At the LDA level, Cd$_{2}$CaGeSi in I4mm shows a calculated energy gap of 0.0 eV.
According to r2SCAN+D4, Ba2AgAuO4 in C2/m has a calculated energy gap of 0.9 eV.
At the HSE06 level, ZnRu$_{2}$Cr in Fm$\bar{3}$m (P = 10 GPa) shows a calculated energy gap of 0.0 eV.
At the BEEF-vdW level, Cu2FeI4 in I-42m (remark: doubtful: the gap is so narrow that the bands may be crossed or inverted) shows a calculated energy gap of 0.1 eV.
According to LDA, CrVO4-type VInO$_{4}$ (+1.5% biaxial (100) strain at constant perpendicular cell length) has a calculated energy gap of 3.0 eV.
According to r2SCAN+D3(BJ), YAt$_{3}$ in Cmcm has a calculated energy gap of 1.6 eV.
According to optB86b-vdW, MoSn$_{2}$S$_{3}$Te$_{3}$ in P3m1 has a calculated energy gap of 0.0 eV.
At the GLLB-SC level, Al$_{2}$GaP$_{3}$ in Imm2 shows a calculated energy gap of 2.7 eV.